Computed values

PdCuZn2 (space group Fm-3m) by DFT-r2SCAN → formation enthalpy -0.33 eV/atom
PtScTe4 (space group P-3m1) by rev-vdW-DF2 → calculated band gap 0.00 eV